First-principles data

BH3 adsorbed on Ru(0001) precovered with 1.3 hfac per nm², 1.59 nm² cell, hfac: hexafluoroacetylacetonate
functional: rev-vdW-DF2
net adsorbate charge (Bader partitioning of the electron density): -0.25 e
adsorption-induced work function shift Δφ: -0.06 eV
top harmonic vibrational frequency of the adsorbed species: 1843 cm⁻¹